Calculated properties

Formula & Case & Functional & Remark & E$_c$ (intrinsic, max. path slope, forward) [MV/cm] & Theoretical intrinsic coercivity from the steepest slope of the polarization-reversal path, backward [MV/cm] \\
\hline
w-AlN:La with La at 8.33% of cation sites, located in every other (0001) cation plane & zero stress, Al$_{44}$La$_4$N$_{48}$ supercell, homogeneous polarization switching via the layered hexagonal phase & r2SCAN meta-GGA & the same calculation in r2SCAN+rVV10 missed its lab check; real films switch at far lower fields & 46.4 & 46.2 \\
ZrO$_2$:Sr (Pca2₁, 3.12% cation-site substitution, 1.56% of O sites vacant for charge balance) & (111) thin film, in-plane biaxial strain -1%, one Zr$_{31}$SrO$_{63}$ quasirandom supercell, homogeneous ferroelectric switching along the Pbcm path in which O²⁻ penetrates the cation planes & DFT (PBEsol) & the same calculation in r2SCAN+rVV10 missed its lab check; real films switch at far lower fields & 15.6 & 15.1 \\
polar orthorhombic (Pca21) ZrO2 with Y on 12.5% of the cation sites and Nb on 12.5% of the cation sites & stress-free, one quasi-random Zr24Y4Nb4O64 cell, uniform polarization reversal with oxygen crossing the cation planes, through Pbcm & r2SCAN meta-GGA & the same calculation in r2SCAN+rVV10 missed its lab check; real films switch at far lower fields & 14.0 & 14.2 \\
polar orthorhombic (Pca21) HfO2 with Mg on 3.12% of the cation sites and compensating vacancies on 1.56% of the O sites & (111) film at 0% biaxial strain, one quasi-random Hf31MgO63 cell, uniform polarization reversal through the tetragonal structure & r2SCAN+rVV10 & this method missed its lab check; the tetragonal structure is distorted; real films switch at far lower fields & 17.3 & 15.5 \\
ZrO$_2$:Cr (Pca2₁, 6.25% cation-site substitution, 1.56% of O sites vacant for charge balance) & mechanically free, single SQS configuration Zr$_{30}$Cr$_2$O$_{63}$, uniform polarization flip, spacer layers turn polar and polar layers turn into spacers & r2SCAN+rVV10 & this method missed its lab check; real films switch at far lower fields & 8.3 & 5.3 \\
titanium-doped HfO$_2$ in the polar Pca2_1 phase, Ti on 6.25% of cation sites & ε = +1% (biaxial), (111) film, Hf$_{30}$Ti$_2$O$_{64}$ SQS supercell, uniform P reversal along the tetragonal-mediated path & DFT-LDA & the same calculation in r2SCAN+rVV10 missed its lab check; the tetragonal structure is distorted; real films switch at far lower fields & 15.1 & 20.4 \\
Hf$_{0.5}$Zr$_{0.5}$O$_2$:Ca (Pca2₁, 3.12% cation-site substitution, 1.56% of O sites vacant for charge balance) & (001) thin film, in-plane biaxial strain -1%, one Zr$_{16}$Hf$_{15}$CaO$_{63}$ quasirandom supercell, homogeneous ferroelectric switching along the polar/spacer layer-exchange path & DFT-LDA & the same calculation in r2SCAN+rVV10 missed its lab check; real films switch at far lower fields & 9.4 & 9.0 \\
wurtzite-type AlN with boron substituted on 4.17% of the cation sites & (0001) layer under equibiaxial strain of -1%, one Al$_{46}$B$_2$N$_{48}$ special quasi-random cell, domain-wall-free polarity inversion through the h-BN-like layered structure & r2SCAN meta-GGA & the same calculation in r2SCAN+rVV10 missed its lab check; real films switch at far lower fields & 41.9 & 41.9 \\
Hf$_{0.5}$Zr$_{0.5}$O$_2$:La (Pca2₁, 6.25% cation-site substitution, 1.56% of O sites vacant for charge balance) & ε = -3% (biaxial), (001) film, Hf$_{15}$Zr$_{15}$La$_2$O$_{63}$ SQS supercell, uniform P reversal along the tetragonal-mediated path & r2SCAN meta-GGA & the same calculation in r2SCAN+rVV10 missed its lab check; the tetragonal structure is distorted; real films switch at far lower fields & 19.6 & 12.7 \\
polar orthorhombic (Pca21) ZrO2 with Sn on 3.12% of the cation sites and uncompensated vacancies on 1.56% of the O sites & stress-free, one quasi-random Zr31SnO63 cell, uniform polarization reversal with oxygen crossing the cation planes, through Pbcm & DFT-LDA & the same calculation in r2SCAN+rVV10 missed its lab check; real films switch at far lower fields & 13.2 & 13.1 \\
polar o-ZrO$_2$ co-doped on the cation sublattice with Ca (3.12%) and Mo (3.12%) & stress-free, single Zr$_{30}$CaMoO$_{64}$ special quasirandom structure, collective polarization reversal through the nonpolar tetragonal intermediate & r2SCAN+rVV10 & this method missed its lab check; real films switch at far lower fields & 8.0 & 7.6 \\
wurtzite AlN with In on 8.33% of the cation sites & (0001) film at +1% biaxial strain, one quasi-random Al44In4N48 cell, uniform polarization reversal through the layered hexagonal structure & r2SCAN+rVV10 & this method missed its lab check; real films switch at far lower fields & 35.7 & 35.6 \\
Hf$_{0.5}$Zr$_{0.5}$O$_2$:Mg (Pca2₁, 3.12% cation-site substitution, 1.56% of O sites vacant for charge balance) & (111) thin film, in-plane biaxial strain +3%, one Zr$_{16}$Hf$_{15}$MgO$_{63}$ quasirandom supercell, homogeneous ferroelectric switching along the Pbcm path in which O²⁻ penetrates the cation planes & DFT (PBEsol) & the same calculation in r2SCAN+rVV10 missed its lab check; real films switch at far lower fields & 16.9 & 16.6 \\
Gd,Ce-codoped polar orthorhombic (Pca2_1) HfO$_2$ with Gd on 6.25% and Ce on 3.12% of the cation sites and compensating vacancies on 1.56% of the O sites & zero stress, single Hf$_{29}$Gd$_2$CeO$_{63}$ SQS, homogeneous polarization switching via Pbcm, O ions crossing the cation planes & DFT (PBEsol) & the same calculation in r2SCAN+rVV10 missed its lab check; real films switch at far lower fields & 17.1 & 19.9 \\
ZrO$_2$:Ca (Pca2₁, 3.12% cation-site substitution, 1.56% of O sites vacant for charge balance) & (001) thin film, in-plane biaxial strain -1%, one Zr$_{31}$CaO$_{63}$ quasirandom supercell, homogeneous ferroelectric switching along the Pbcm path in which O²⁻ penetrates the cation planes & DFT-LDA & the same calculation in r2SCAN+rVV10 missed its lab check; real films switch at far lower fields & 16.1 & 16.0 \\
Hf$_{0.5}$Zr$_{0.5}$O$_2$:Gd (Pca2₁, 6.25% cation-site substitution, 1.56% of O sites vacant for charge balance) & (001) thin film, in-plane biaxial strain -1%, one Hf$_{15}$Zr$_{15}$Gd$_2$O$_{63}$ quasirandom supercell, homogeneous ferroelectric switching along the polar/spacer layer-exchange path & r2SCAN meta-GGA & the same calculation in r2SCAN+rVV10 missed its lab check; real films switch at far lower fields & 10.9 & 7.2 \\
polar orthorhombic (Pca21) HfO2 with Fe on 12.5% of the cation sites and compensating vacancies on 3.12% of the O sites & stress-free, one quasi-random Hf28Fe4O62 cell, uniform polarization reversal through the tetragonal structure & DFT-LDA & the same calculation in r2SCAN+rVV10 missed its lab check; real films switch at far lower fields & 14.9 & 6.4 \\
polar o-HfO$_2$ co-doped on the cation sublattice with Sc (6.25%) and Ta (6.25%) & mechanically free, single SQS configuration Hf$_{28}$Sc$_2$Ta$_2$O$_{64}$, uniform polarization flip, spacer layers turn polar and polar layers turn into spacers & DFT (PBEsol) & the same calculation in r2SCAN+rVV10 missed its lab check; real films switch at far lower fields & 15.7 & 15.2 \\
cerium-doped ZrO$_2$ in the polar Pca2_1 phase, Ce on 6.25% of cation sites & (001) thin film, in-plane biaxial strain -1%, one Zr$_{30}$Ce$_2$O$_{64}$ quasirandom supercell, homogeneous ferroelectric switching along the polar/spacer layer-exchange path & r2SCAN meta-GGA & the same calculation in r2SCAN+rVV10 missed its lab check; real films switch at far lower fields & 8.6 & 8.6 \\
polar o-phase HfO$_2$ (Pca2_1) doped with Ca on 3.12% of cation sites, with 1.56% of the O sites vacant for charge compensation and a further 1.56% vacant uncompensated & zero stress, single Hf$_{31}$CaO$_{62}$ SQS, homogeneous polarization switching via Pbcm, O ions crossing the cation planes & DFT-LDA & the same calculation in r2SCAN+rVV10 missed its lab check; real films switch at far lower fields & 18.5 & 18.8 \\
polar orthorhombic (Pca21) HfO2 with La on 6.25% of the cation sites and compensating vacancies on 1.56% of the O sites & stress-free, one quasi-random Hf30La2O63 cell, uniform polarization reversal with oxygen crossing the cation planes, through Pbcm & r2SCAN meta-GGA & the same calculation in r2SCAN+rVV10 missed its lab check; real films switch at far lower fields & 18.5 & 18.2 \\
wurtzite Al0.75Sc0.25N with Ca on 4.17% of the cation sites and Zr on 4.17% of the cation sites & stress-free, one quasi-random Al32Sc12Zr2Ca2N48 cell, uniform polarization reversal through the layered hexagonal structure & DFT-LDA & the same calculation in r2SCAN+rVV10 missed its lab check; real films switch at far lower fields & 10.3 & 8.5 \\
wurtzite GaN with Sc on 66.7% of the cation sites & stress-free, one quasi-random Sc32Ga16N48 cell, uniform polarization reversal through the layered hexagonal structure & r2SCAN meta-GGA & the same calculation in r2SCAN+rVV10 missed its lab check; real films switch at far lower fields & 3.0 & 2.6 \\
polar orthorhombic (Pca21) Hf0.5Zr0.5O2 with Nb on 6.25% of the cation sites and N on 3.12% of the anion sites & stress-free, one quasi-random Hf15Zr15Nb2O62N2 cell, uniform polarization reversal through the tetragonal structure & r2SCAN meta-GGA & the same calculation in r2SCAN+rVV10 missed its lab check; real films switch at far lower fields & 11.1 & 15.0 \\
Ca and Zr co-doped wurtzite GaN (8.33% and 8.33% of cation sites, respectively) & zero stress, single Ga$_{40}$Ca$_4$Zr$_4$N$_{48}$ SQS, homogeneous polarization switching via the nonpolar h-BN-like phase & r2SCAN meta-GGA & the same calculation in r2SCAN+rVV10 missed its lab check; real films switch at far lower fields & 31.6 & 28.4 \\
ZnO (wurtzite, P6_3mc) & (0001) thin film, in-plane biaxial strain -2%, homogeneous ferroelectric switching along the path through the planar h-BN-like configuration & r2SCAN+rVV10 & this method missed its lab check; real films switch at far lower fields & 41.3 & 41.3 \\
polar orthorhombic (Pca21) ZrO2 with Sn on 12.5% of the cation sites & stress-free, one quasi-random Zr28Sn4O64 cell, uniform polarization reversal with the polar and spacer layers swapping roles & r2SCAN+rVV10 & this method missed its lab check; another path to the same state is lower; real films switch at far lower fields & 10.5 & 10.5 \\
tin-doped HfO$_2$ in the polar Pca2_1 phase, Sn on 6.25% of cation sites & mechanically free, single SQS configuration Hf$_{30}$Sn$_2$O$_{64}$, uniform polarization flip, spacer layers turn polar and polar layers turn into spacers & r2SCAN+rVV10 & this method missed its lab check; real films switch at far lower fields & 13.6 & 13.6 \\
polar orthorhombic (Pca21) Hf0.5Zr0.5O2 with Ge on 6.25% of the cation sites and uncompensated vacancies on 3.12% of the O sites & stress-free, one quasi-random Hf15Zr15Ge2O62 cell, uniform polarization reversal with oxygen crossing the cation planes, through Pbcm & r2SCAN meta-GGA & the same calculation in r2SCAN+rVV10 missed its lab check; real films switch at far lower fields & 14.2 & 14.4 \\
HfO$_2$:Ba (Pca2₁, 9.38% cation-site substitution, 4.69% of O sites vacant for charge balance) & mechanically free, single SQS configuration Hf$_{29}$Ba$_3$O$_{61}$, uniform polarization flip, spacer layers turn polar and polar layers turn into spacers & r2SCAN+rVV10 & this method missed its lab check; a more distorted form of the stress-free polar phase is lower; includes an atom's hop to another site; another path to the same state is lower; real films switch at far lower fields & 13.2 & 11.9 \\
ZrO$_2$:Y (Pca2₁, 6.25% cation-site substitution, 1.56% of O sites vacant for charge balance) & (111) thin film, in-plane biaxial strain -3%, one Zr$_{30}$Y$_2$O$_{63}$ quasirandom supercell, homogeneous ferroelectric switching along the polar/spacer layer-exchange path & DFT (PBEsol) & the same calculation in r2SCAN+rVV10 missed its lab check; real films switch at far lower fields & 10.2 & 6.9 \\
germanium-doped Hf$_{0.5}$Zr$_{0.5}$O$_2$ in the polar Pca2_1 phase, Ge on 6.25% of cation sites & (111) thin film, in-plane biaxial strain 0%, one Hf$_{15}$Zr$_{15}$Ge$_2$O$_{64}$ quasirandom supercell, homogeneous ferroelectric switching along the polar/spacer layer-exchange path & r2SCAN+rVV10 & this method missed its lab check; another path to the same state is lower; real films switch at far lower fields & 9.7 & 10.0 \\